Task: estimate the PBE0-D3(BJ)/SMD//B3LYP-D4 result for the aqueous HfF$_3$-OHf(OH)$_3$ + HCl reaction (Hf–O cleavage, HfO$_2$ cluster model) (via initial addition of the incoming ligand to the metal, 1 M etchant as a preformed complex, 3 added explicit waters) (remark: this method missed its lab check; includes the metal's uptake of water; the metal may hold too few waters; forms with a further bridge, which can be much lower, were left out).
Answer: Gibbs energy of the reactant complex relative to the separated reactants (25 °C) -107.8 kJ/mol, Gibbs energy of the first transition state relative to the separated reactants (Hf-Cl forms, 25 °C) -70.5 kJ/mol, Gibbs energy of the intermediate relative to the separated reactants (with the bond whole and a new group other than water on the metal, 25 °C) -124.1 kJ/mol, Gibbs energy of the second transition state relative to the separated reactants (Hf-O breaks, 25 °C) -65.7 kJ/mol and Gibbs energy of the product complex relative to the separated reactants (25 °C) -90.1 kJ/mol

Q: What does r2SCAN-D4/SMD//B3LYP-D4 give for neutral hydrolysis of the Si–O bond in the Al silicate model cluster SiF$_3$-OAl(OH)$_2$(H$_2$O) in water (+3 explicit H2O, pure H2O, associative) (remark: this method missed its lab check; includes the metal's uptake of water; the metal may hold too few waters; forms with a further bridge, which can be much lower, were left out)?
A: The Gibbs energy of the reactant complex relative to the separated reactants (25 °C) is -27.1 kJ/mol, the Gibbs energy of the first transition state relative to the separated reactants (Si-O forms and H transfer, 25 °C) is 2.6 kJ/mol, the Gibbs energy of the first intermediate relative to the separated reactants (adduct, 25 °C) is -20.7 kJ/mol, the Gibbs energy of the second transition state relative to the separated reactants (H transfer, 25 °C) is 0.6 kJ/mol, the Gibbs energy of the second intermediate relative to the separated reactants (adduct, 25 °C) is -3.5 kJ/mol and the Gibbs energy of the third transition state relative to the separated reactants (Si-O breaks, 25 °C) is 14.3 kJ/mol.

Q: What does LC-ωPBE-D3(BJ)/SMD//B3LYP-D4 give for Al-As bond breaking by H3PO4(aq) in AlAs modeled as an AlCl2(H2O)-AsH2 cluster (extra explicit waters: 3, etchant: 1 M, path: new group binds to the metal first) (remark: this method missed its lab check; includes the metal's uptake of water; the metal may hold too few waters)?
A: The Gibbs energy of the reactant complex relative to the separated reactants (25 °C) is -7.4 kJ/mol, the Gibbs energy of the first transition state relative to the separated reactants (H transfer, 25 °C) is 5.3 kJ/mol, the Gibbs energy of the first intermediate relative to the separated reactants (with the bond whole and no new group other than water on the metal, 25 °C) is -74.7 kJ/mol, the Gibbs energy of the second transition state relative to the separated reactants (Al-O forms, 25 °C) is -25.1 kJ/mol, the Gibbs energy of the second intermediate relative to the separated reactants (with the bond whole and a new group other than water on the metal, 25 °C) is -96.5 kJ/mol and the Gibbs energy of the third transition state relative to the separated reactants (Al-As breaks, 25 °C) is -85.9 kJ/mol.

Q: What does DLPNO-CCSD(T)/CBS//B3LYP-D4 plus ωB97M-V/SMD solvation give for the aqueous cleavage of the Si-C bond of Si(OH)2-CH2 in the ring Si(OH)2CH2(SiH2CH2) (a cluster model of SiC or SiCO) by OH⁻ (plus 3 explicit H2O, etchant conc. 1 M, proceeding associatively) (remark: this method missed its lab check)?
A: The Gibbs energy of the reactant complex relative to the separated reactants (25 °C) is -2.8 kJ/mol, the Gibbs energy of the first transition state relative to the separated reactants (Si-O forms, 25 °C) is 47.8 kJ/mol, the Gibbs energy of the intermediate relative to the separated reactants (adduct, 25 °C) is 24.8 kJ/mol, the Gibbs energy of the second transition state relative to the separated reactants (Si-C breaks and H transfer, 25 °C) is 39.8 kJ/mol and the Gibbs energy of the product complex relative to the separated reactants (25 °C) is -167.6 kJ/mol.

Task: estimate the LC-ωPBE-D3(BJ)/SMD//B3LYP-D4 result for the attack of H$_3$PO$_4$ on SiF$_3$-OHf(OH)$_3$ (a cluster representing hafnium silicate) that breaks the Si–O bond in water (plus 3 explicit H2O, etchant conc. 1 M, proceeding associatively) (remark: this method missed its lab check; includes the metal's uptake of water; the metal may hold too few waters; forms with a further bridge, which can be much lower, were left out).
Answer: Gibbs energy of the reactant complex relative to the separated reactants (25 °C) -60.3 kJ/mol, Gibbs energy of the first transition state relative to the separated reactants (Si-O forms, 25 °C) -32.1 kJ/mol, Gibbs energy of the first intermediate relative to the separated reactants (adduct, 25 °C) -63.8 kJ/mol, Gibbs energy of the second transition state relative to the separated reactants (H transfer, 25 °C) -24.9 kJ/mol, Gibbs energy of the second intermediate relative to the separated reactants (adduct, 25 °C) -42.4 kJ/mol and Gibbs energy of the third transition state relative to the separated reactants (Si-O breaks, 25 °C) -3.0 kJ/mol

Q: What does PBE0-D3(BJ)/SMD//B3LYP-D4 give for the aqueous cleavage of the Si-B bond of SiH2(OH)-BH3⁻ (a cluster model of boron-doped silicon) by water (helped by H3PO4) (3 further explicit waters, etchant at 1 mol/L, direct path with no adduct) (remark: this method missed its lab check)?
A: The Gibbs energy of the reactant complex relative to the separated reactants (25 °C) is 7.5 kJ/mol, the Gibbs energy of the first transition state relative to the separated reactants (H transfer, 25 °C) is 64.7 kJ/mol, the Gibbs energy of the intermediate relative to the separated reactants (with the bond whole, 25 °C) is 13.5 kJ/mol, the Gibbs energy of the second transition state relative to the separated reactants (Si-O forms and Si-B breaks, 25 °C) is 32.7 kJ/mol and the Gibbs energy of the product complex relative to the separated reactants (25 °C) is -57.4 kJ/mol.

Q: What does PBE0-D3(BJ)/SMD//B3LYP-D4 give for the Si–Ge oxidation reaction between HO$_2$⁻ and the Si(GeH$_3$)(OH)F–GeH$_3$ molecular cluster model of SiGe in aqueous solution (3 additional explicit water molecules, 1 M etchant, stepwise oxidation) (remark: this method missed its lab check)?
A: The Gibbs energy of the reactant complex relative to the separated reactants (25 °C) is -26.8 kJ/mol, the Gibbs energy of the first transition state relative to the separated reactants (Si-O forms and 2 H transfers, 25 °C) is 17.9 kJ/mol, the Gibbs energy of the first intermediate relative to the separated reactants (adduct, 25 °C) is -20.8 kJ/mol, the Gibbs energy of the second transition state relative to the separated reactants (Si-Ge breaks, 25 °C) is -10.0 kJ/mol, the Gibbs energy of the second intermediate relative to the separated reactants (with the bond broken and a new group on the center, 25 °C) is -31.1 kJ/mol and the Gibbs energy of the third transition state relative to the separated reactants (Ge-O forms, O-O breaks and H transfer, 25 °C) is 9.3 kJ/mol.

Q: What does PBE0-D3(BJ)/SMD//B3LYP-D4 give for the Y–O scission reaction between H$_3$PO$_4$ and a water-solvated yttrium silicate cluster (Y(OH)$_2$(H$_2$O)-OSi(OH)$_3$) (3 additional explicit waters, etchant concentration 1 mol/L, via initial coordination of the entering group to the metal) (remark: this method missed its lab check; includes the metal's uptake of water; the metal may hold too few waters; forms with a further bridge, which can be much lower, were left out)?
A: The Gibbs energy of the reactant complex relative to the separated reactants (25 °C) is -107.8 kJ/mol, the Gibbs energy of the second transition state relative to the separated reactants (Y-O forms, 25 °C) is -111.7 kJ/mol and the Gibbs energy of the second intermediate relative to the separated reactants (with the bond whole and a new group other than water on the metal, 25 °C) is -135.8 kJ/mol.

Q: What does PBE0-D3(BJ)/SMD//B3LYP-D4 give for HF$_2$⁻-induced splitting of GeH$_2$F-SiH$_3$ (SiGe model cluster) at its Ge–Si bond under aqueous conditions (plus 3 explicit H2O, etchant conc. 1 M, proceeding associatively) (remark: this method missed its lab check)?
A: The Gibbs energy of the reactant complex relative to the separated reactants (25 °C) is 18.8 kJ/mol, the Gibbs energy of the first intermediate relative to the separated reactants (adduct, 25 °C) is 20.5 kJ/mol, the Gibbs energy of the second intermediate relative to the separated reactants (with the bond broken and a new group on the center, 25 °C) is 150.0 kJ/mol and the Gibbs energy of the product complex relative to the separated reactants (25 °C) is 8.1 kJ/mol.

Q: What does LC-ωPBE-D3(BJ)/SMD//B3LYP-D4 give for the aqueous cleavage of the Si-O bond of Si-OH at a corner of the cube Si8O12, whose other corners bear H (a cluster model of SiO2) by water (+3 explicit H2O, pure H2O, associative) (remark: this method missed its lab check)?
A: The Gibbs energy of the reactant complex relative to the separated reactants (25 °C) is 15.1 kJ/mol, the Gibbs energy of the first transition state relative to the separated reactants (Si-O forms, 25 °C) is 57.9 kJ/mol, the Gibbs energy of the first intermediate relative to the separated reactants (adduct, 25 °C) is 54.6 kJ/mol, the Gibbs energy of the second intermediate relative to the separated reactants (adduct, 25 °C) is 93.1 kJ/mol, the Gibbs energy of the third intermediate relative to the separated reactants (adduct, 25 °C) is 52.3 kJ/mol and the Gibbs energy of the fourth transition state relative to the separated reactants (Si-O breaks, 25 °C) is 59.4 kJ/mol.

Task: estimate the ωB97M-V/C-PCM//B3LYP-D4 result for aqueous Hf-O scission with F⁻ as the etching species (Hf(OH)$_3$-OHf(OH)$_3$ cluster for HfO$_2$) (4 additional explicit waters, etchant concentration 1 mol/L, via initial coordination of the entering group to the metal) (remark: this method missed its lab check; includes the metal's uptake of water; the metal may hold too few waters; forms with a further bridge, which can be much lower, were left out).
Answer: Gibbs energy of the reactant complex relative to the separated reactants (25 °C) -154.1 kJ/mol, Gibbs energy of the first transition state relative to the separated reactants (Hf-F forms, 25 °C) -129.5 kJ/mol, Gibbs energy of the intermediate relative to the separated reactants (with the bond whole and a new group other than water on the metal, 25 °C) -206.8 kJ/mol, Gibbs energy of the second transition state relative to the separated reactants (Hf-O breaks, 25 °C) -149.6 kJ/mol and Gibbs energy of the product complex relative to the separated reactants (25 °C) -188.2 kJ/mol

Task: estimate the ωB97M-V/SMD//B3LYP-D4 result for aqueous HF + H$_3$O⁺ attack breaking the Si-O bond of Si(CF$_3$)(OH)$_2$-OSiH$_3$ (cluster model of a low-k dielectric film or a silane monolayer) (3 additional explicit water molecules, 1 M preassociated etchant, associative pathway) (remark: this method missed its lab check).
Answer: Gibbs energy of the reactant complex relative to the separated reactants (25 °C) 23.1 kJ/mol, Gibbs energy of the first transition state relative to the separated reactants (Si-F forms and H transfer, 25 °C) 37.5 kJ/mol, Gibbs energy of the first intermediate relative to the separated reactants (adduct, 25 °C) 19.5 kJ/mol, Gibbs energy of the second intermediate relative to the separated reactants (adduct, 25 °C) 27.7 kJ/mol, Gibbs energy of the third transition state relative to the separated reactants (Si-O breaks, 25 °C) 28.3 kJ/mol and Gibbs energy of the product complex relative to the separated reactants (25 °C) 17.0 kJ/mol